Calculated properties

We ran DFT-HSE06 on a (1 1 1)-oriented Cu2 Mg1 S3 Se1 Si1 surface (Cm, monoclinic) (outermost layer S, subsurface Si, S and Cu, from the bulk band edges) and found that its ionization potential is 6.0 eV.
When the (As_Ge–V_Ge) defect complex in rutile germanium dioxide (P4₂/mnm, tetragonal) is calculated with PBE0 (remark: the host may rearrange around As_Ge–v_Ge(0); As_Ge–v_Ge can rearrange into a lower defect), the (0/2-) defect level above the top of the valence band is 1.88 eV.
When interstitial F in ZnTiF6 (R-3) is calculated with r²SCAN with HSE06 band edges, the unpaired electron number in the q = +1 state is 0.00, the unpaired electron number in the q = 0 state is 1 and the unpaired electron number in the q = -1 state is 0.00.
We ran r²SCAN with HSE06 band edges on the point defect Co_Zn in trirutile zinc tantalate (growth conditions giving the lowest defect formation energy) (remark: further charges may be stable) and found that its defect formation energy of the +3 charge state for EF at the valence band edge is -3.37 eV, its defect formation energy of the +2 charge state for EF at the valence band edge is -2.68 eV, its defect formation energy of the +1 charge state for EF at the valence band edge is -1.64 eV, its defect formation energy of the 0 charge state for EF at the valence band edge is -0.08 eV and its defect formation energy of the -1 charge state for EF at the valence band edge is 3.72 eV.
We ran DFT-HSE06 on the (O_Se–O_Se) defect complex in 2H-tungsten diselenide and found that its total magnetization for charge state q = 0 is 0 μB.
We ran r²SCAN with HSE06 band edges on the point defect V_Mg in Mg6 S5 Se1 (C2/m, monoclinic) (Wyckoff 8j, x = 0.24, y = 0.33, z = 0.75) and found that its unpaired electron number in the q = +2 state is 0.00, its unpaired electron number in the q = -1 state is 1 and its unpaired electron number in the q = -2 state is 0.00.
When a (1 1 0)-oriented Cr1 F1 O4 Y1 surface (C2/m, monoclinic) (outermost layer F, subsurface O, from the bulk band edges) is calculated with DFT-HSE06, the ionization potential is 10.0 eV.
We ran r²SCAN+rVV10 on a (0 0 1)-oriented Bi2 In5 Te1 surface (Cm, monoclinic) (outermost layer half a layer of In, subsurface Te) and found that its E_vac − EF is 4.2 eV.